We ran DFT-PBEsol on ordered Ba₀.₅Sr₀.₅TiO₃ (space group R3m) (remark: without LO-TO splitting) and found that its highest optical phonon frequency at Γ is 793 cm^-1.
We ran DFT-PBE on O2 Pb1 Se1 Zr1 (space group P4/mmm) (P = 5 GPa) and found that its calculated Eg is 0.92 eV.
When ordered CrW₀.₅Mo₀.₅N₂ (space group P3m1) (-2% (0001) biaxial strain) is calculated with DFT-PBE, the (0001) out-of-plane strain is 0.988 %.
When Pb1 Pt1 (space group P6₃/mmc) is calculated with DFT-PBEsol, the density of states N(E) averaged over approximately EF ± 0.2 eV is 0.472 states/eV per atom and the mean Fermi velocity ⟨vF⟩ is 8.338 10⁵ m/s.
When spinel Mg₂VO₄ (FM) is calculated with LAK (remark: doubtful: it includes the strain energy of another functional's geometry), the ΔEf is -2.89 eV atom⁻¹.
When Cl8 In1 Ta1 (space group P2) is calculated with PBE+D3(BJ) (remark: doubtful), the harmonic mean of the directional hole effective masses is 3.797 m_e.
We ran DFT-PBEsol on O5 Pb1 W1 (space group Pmn2₁) (P = 6 GPa) and found that its calculated Eg is 0.88 eV.
When C2 Hg1 In1 Sc1 (space group P-4m2) is calculated with DFT-PBE (remark: without LO-TO splitting), the highest optical phonon frequency at Γ is 388 cm^-1.
We ran DFT-PBE on monoclinic Li2ZrO3 (space group C2/c) (-1% biaxial strain in the (001) plane) and found that its strain energy is 1.431 meV/atom and its average of the two in-plane principal stresses (tension taken as positive) is -2.176 GPa.
We ran WC on Br5 Cr2 (space group C2/c) and found that its magnetic moment per atom is 1.00 μ_B/atom.
We ran DFT-PBE on P1 W1 (space group P-6m2) (+3% (0001) biaxial strain) and found that its density of states N(E) averaged over approximately EF ± 0.2 eV is 0.464 states/eV per atom, its mean Fermi velocity ⟨vF⟩ is 5.888 10⁵ m/s, its strain energy is 30.51 meV/atom and its average of the two in-plane principal stresses (tension taken as positive) is 10.58 GPa.
When Fe2 Ga1 (space group Cmmm) is calculated with revPBE, the magnetic moment per atom is 0.00 μ_B/atom.
When ordered Ge₀.₉Si₀.₁ (space group I-4m2) ([001]–[100] shear strain: +1.2%) is calculated with PET-MAD-S 1.6 (machine-learned potential), the minimum optical phonon frequency ω_min at the Γ point (imaginary modes negative) is 59.13 cm^-1.
We ran HSE06@PBE on HgPbSSe (space group P3m1) and found that its calculated min. direct gap is 1.240 eV.
When InAlO3 (space group R3m) is calculated with DFT-PBEsol, the average volume per atom is 10.9 Å3/atom.
We ran PET-OMAD-S (machine-learned potential) on As1 Ga6 P5 (space group C222) (remark: without LO-TO splitting) and found that its highest optical phonon frequency at Γ is 368 cm^-1.
When MoFeB2 (space group I41md) is calculated with DFT-PBE, the average volume per atom is 9.4 Å3/atom.
When Ga1 H9 Y2 (space group P-3m1) is calculated with revPBE (remark: doubtful: it includes the strain energy of another functional's geometry), the ΔEf is 0.00 eV atom⁻¹.
We ran r2SCAN+D4 on α-LiAlO₂ (+2% (0001) biaxial strain) (remark: doubtful; without LO-TO splitting) and found that its highest optical phonon frequency at Γ is 717 cm^-1.
We ran HSE06@PBE on BC2N (space group Pmm2) (+4.5% uniaxial strain along [010], other dimensions held) and found that its calculated min. direct gap is 2.515 eV.
We ran DFT-PBE on Zr2CoCu (space group Pm) (remark: doubtful: it includes the strain energy of another functional's geometry) and found that its ΔEf is -0.23 eV atom⁻¹.
When Ag1 Sn1 (space group Pm-3m) is calculated with r2SCAN+D3(BJ), the density of states N(E) averaged over approximately EF ± 0.2 eV is 0.335 states/eV per atom.
We ran MACE-MPA-0 (machine-learned potential) on ordered Mg₀.₅Cd₀.₅SnO₂ (space group Pm) and found that its average volume per atom is 16.5 Å3/atom.
When Al1 Gd1 O3 (space group P3m1) is calculated with PBE+D3(BJ) (remark: without LO-TO splitting), the highest optical phonon frequency at Γ is 732 cm^-1.